Computed values

| Crystal | Symmetry | Case | Functional | Remark | Result |
|---|---|---|---|---|---|
| WCuAl | P3112 | (0001) surface, 8.5 Å film | LDA | doubtful: it includes the strain energy of another functional's geometry | surface energy per unit area 2.12 J m⁻² |
| Nb₄TiC₄ | I4/m, No. 87 | (001) face, 8.9 Å slab | PBEsol | - | work function φ 3.86 eV |
| Li6Ac2As3P | Cm | - | HSE06 | - | formation energy from the elements -1.13 eV atom⁻¹ |
| AlPd₅Hf | P4/mmm, No. 123 | substitutional Pt on the Pd site (12-fold site), 1/20 substitution | PBEsol | - | DOS within ~0.4 eV of E_F 0.224 states/eV per atom |
| Sc3Cu4Ge4 | C2/m | - | AM05 | - | DOS within ~0.4 eV of E_F 0.267 states/eV per atom |
| ordered TiBr₀.₅I₂.₅ | Amm2, No. 38 | - | HISS | doubtful | calculated widest DOS gap near the Fermi level E_F 1.678 eV; calculated electronic gap between occupied and empty levels 1.678 eV |
| CaLiAs | - | thin (001)-oriented layer, about 8 Å thick, with strontium in place of the outermost calcium | HISS | - | IP 2.34 eV |
| CuPSe | Pnma, No. 62 | - | MACE-MPA-0 (machine-learned potential) | - | lowest optical-branch frequency at the BZ center (negative for an imaginary mode) 34.77 1/cm |